Computed values

We ran HSEsol on Pd<sub>2</sub>TaP<sub>2</sub> (P-3m1) (lattice fixed to that of ZrPd<sub>2</sub>P<sub>2</sub>) and found that its N(E) within ~0.2 eV of E<sub>F</sub> is 0.360 states/eV per atom. When anti-NiAs-type RhB is calculated with r2SCAN meta-GGA, the N(E) within ~0.2 eV of E<sub>F</sub> is 0.125 states/eV per atom. We ran DFT-LDA on SnMn<sub>2</sub>S<sub>4</sub> (Cmmm) (under +1.5% shear between [010] and [100]) and found that its N(E) within ~0.2 eV of E<sub>F</sub> is 0.154 states/eV per atom, its largest on-site spin moment is 4.329 μ_B, its strain energy is 0.526 meV per atom and its shearing stress is 0.626 GPa. We ran HSE06 hybrid DFT on Ta2Li (P21/m) (on the lattice of Ta2Cu) and found that its N(E) within ~0.2 eV of E<sub>F</sub> is 0.766 states/eV per atom. When PbSn<sub>2</sub>Si<sub>5</sub> (P-42m) (-1.5% [001] uniaxial strain) is calculated with vdW-DF3-opt1, the N(E) within ~0.2 eV of E<sub>F</sub> is 0.025 states/eV per atom, the strain energy is 1.308 meV per atom and the uniaxial stress (tension positive) is -1.023 GPa. When SnAu<sub>4</sub>Lu (P6/mmm) is calculated with r2SCAN meta-GGA, the N(E) within ~0.2 eV of E<sub>F</sub> is 0.370 states/eV per atom. When PbGe<sub>3</sub> (Cmcm) is calculated with r2SCAN meta-GGA, the N(E) within ~0.2 eV of E<sub>F</sub> is 0.074 states/eV per atom. We ran SCAN+rVV10 on NiCrP (P-62m) and found that its N(E) within ~0.2 eV of E<sub>F</sub> is 0.355 states/eV per atom, its spin polarization near the Fermi level is 36.02 % and its largest on-site spin moment is 3.110 μ_B. When CaScCu2Si2 (P-3m1) is calculated with vdW-DF3-opt2, the N(E) within ~0.2 eV of E<sub>F</sub> is 0.424 states/eV per atom. When AuMg<sub>2</sub>N (R3m) is calculated with WC, the N(E) within ~0.2 eV of E<sub>F</sub> is 0.153 states/eV per atom and the avg. Fermi velocity v<sub>F</sub> is 6.800 10⁵ m/s. We ran MS2 on TaO (Fm-3m) (on the lattice of TaC) and found that its N(E) within ~0.2 eV of E<sub>F</sub> is 0.625 states/eV per atom and its avg. Fermi velocity v<sub>F</sub> is 8.242 10⁵ m/s. When 1T-TaS<sub>2</sub> (P-3m1) (+1.2% [11-20] uniaxial strain) is calculated with DFT-LDA, the N(E) within ~0.2 eV of E<sub>F</sub> is 0.544 states/eV per atom and the avg. Fermi velocity v<sub>F</sub> is 4.958 10⁵ m/s. We ran revTPSS on ZnPt<sub>3</sub>CaSr (R3m) and found that its N(E) within ~0.2 eV of E<sub>F</sub> is 0.292 states/eV per atom. We ran r2SCAN meta-GGA on PtBa (R-3m) (remark: doubtful) and found that its N(E) within ~0.2 eV of E<sub>F</sub> is 0.767 states/eV per atom, its avg. Fermi velocity v<sub>F</sub> is 2.545 10⁵ m/s, its Drude plasma energy ħω_p averaged over directions is 2.091 eV and its Drude plasma frequency for light polarized along c is 2.471 eV. We ran r2SCAN meta-GGA on Ga<sub>2</sub>Ti<sub>3</sub> (R-3m) and found that its N(E) within ~0.2 eV of E<sub>F</sub> is 0.573 states/eV per atom, its spin polarization near the Fermi level is -29.28 % and its largest on-site spin moment is 0.784 μ_B. When Ru<sub>3</sub>Ti<sub>5</sub> (P4/mmm) is calculated with AM05, the N(E) within ~0.2 eV of E<sub>F</sub> is 0.699 states/eV per atom.